Calculated properties

Within r2SCAN+rVV10, wurtzite GaN containing 8.33 at.% indium relative to total cations ((0001) film at +2% biaxial strain, one quasi-random Ga44In4N48 cell, uniform polarization reversal through the layered hexagonal structure) is found to have a mean travel of the anions relative to the cations of 1.218 Å and an effective charge of an anion over its travel of -3.04 e.

magnesium-doped Hf0.25Zr0.75O2 in the polar Pca2_1 phase, Mg on 3.12% of cation sites with compensating V_O on 1.56% of O sites (stress-free, one quasi-random Zr24Hf7MgO63 cell, uniform polarization reversal with oxygen crossing the cation planes, through Pbcm) was studied in r2SCAN+rVV10, where its mean travel of the anions relative to the cations equals 0.704 Å and its effective charge of an anion over its travel equals -2.00 e.

Within r2SCAN+rVV10, lithium- and aluminum-codoped wurtzite ZnO, with 25% and 25% of cation sites occupied, respectively (stress-free, one quasi-random Zn24Li12Al12O48 cell, uniform polarization reversal through the layered hexagonal structure) is found to have a mean travel of the anions relative to the cations of 1.175 Å and an effective charge of an anion over its travel of -1.98 e.

polar orthorhombic (Pca21) ZrO2 with La on 12.5% of the cation sites and Mo on 6.25% of the cation sites (stress-free, one quasi-random Zr26La4Mo2O64 cell, uniform polarization reversal through the tetragonal structure) was studied in r2SCAN+rVV10 (remark: the tetragonal structure is distorted), where its mean travel of the anions relative to the cations equals 0.442 Å and its effective charge of an anion over its travel equals -1.96 e.

Within r2SCAN+rVV10, lanthanum-doped Hf0.75Zr0.25O2 in the polar Pca2_1 phase, La on 6.25% of cation sites with compensating V_O on 1.56% of O sites (stress-free, one quasi-random Hf23Zr7La2O63 cell, uniform polarization reversal with the polar and spacer layers swapping roles) is found to have a mean travel of the anions relative to the cations of 0.515 Å and an effective charge of an anion over its travel of -1.94 e.

Within r2SCAN+rVV10, gadolinium-doped HfO2 in the polar Pca2_1 phase, Gd on 6.25% of cation sites with compensating V_O on 1.56% of O sites ((111) film at 0% biaxial strain, one quasi-random Hf30Gd2O63 cell, uniform polarization reversal with oxygen crossing the cation planes, through Pbcm) is found to have a mean travel of the anions relative to the cations of 0.700 Å and an effective charge of an anion over its travel of -2.04 e.

scandium-doped HfO2 in the polar Pca2_1 phase, Sc on 12.5% of cation sites with compensating V_O on 3.12% of O sites ((111) film at +2% biaxial strain, one quasi-random Hf28Sc4O62 cell, uniform polarization reversal with the polar and spacer layers swapping roles) was studied in r2SCAN+rVV10, where its mean travel of the anions relative to the cations equals 0.471 Å and its effective charge of an anion over its travel equals -1.95 e.

polar orthorhombic (Pca21) HfO2 with Gd on 12.5% of the cation sites, Si on 6.25% of the cation sites and compensating vacancies on 3.12% of the O sites (stress-free, one quasi-random Hf26Gd4Si2O62 cell, uniform polarization reversal with oxygen crossing the cation planes, through Pbcm) was studied in r2SCAN+rVV10 (remark: the polar phase is strongly distorted), where its mean travel of the anions relative to the cations equals 0.829 Å and its effective charge of an anion over its travel equals -2.01 e.